Simulation summary

Formula	System	Method	Remark	lg(p_gas/bar) at 25 °C	lg(p_gas/bar) at 100 °C	lg(p_gas/bar) at 400 °C
an extra H atom in amorphous Pd80Si20	mean over cells, most stable site half filled in equilibrium with ideal H2 gas	PBEsol on rescaled r²SCAN geometries	the same calculation in r2SCAN missed its lab check on diffusion barriers; a learned potential made the glass	-6.6	-4.1	0.5
an extra H atom in amorphous TaN	mean over cells, most stable site half filled in equilibrium with ideal H2 gas	r²SCAN	not checked against measurements; a learned potential made the glass	-4.5	-2.2	1.9
one additional H atom incorporated in an amorphous Cu50Zr50 matrix	mean over cells, most stable site half filled in equilibrium with ideal H2 gas	RPBE on rescaled r²SCAN geometries	the same calculation in r2SCAN missed its lab check on diffusion barriers; a learned potential made the glass	-15.7	-11.2	-3.0
an extra H atom in amorphous TiN	mean over cells, most stable site half filled in equilibrium with ideal H2 gas	r²SCAN	not checked against measurements; a learned potential made the glass	-15.4	-10.9	-2.8
one additional H atom incorporated in an amorphous WSi2 matrix	mean over cells, most stable site half filled in equilibrium with ideal H2 gas	r²SCAN	not checked against measurements; a cell of the glass isn't fully settled; a learned potential made the glass	8.3	7.9	7.4
one additional H atom incorporated in an amorphous TiSi matrix	mean over cells, most stable site half filled in equilibrium with ideal H2 gas	r²SCAN	not checked against measurements; a learned potential made the glass	-8.5	-5.4	0.2
one additional H atom incorporated in an amorphous Ta36Si14N50 matrix	mean over cells, most stable site half filled in equilibrium with ideal H2 gas	r²SCAN	not checked against measurements; a cell of the glass isn't fully settled; a learned potential made the glass	-9.7	-6.4	-0.3
one additional N atom incorporated in an amorphous WSi2 matrix	mean over cells, most stable site half filled in equilibrium with ideal N2 gas	r²SCAN	not checked against measurements; a learned potential made the glass	-20.5	-14.5	-3.9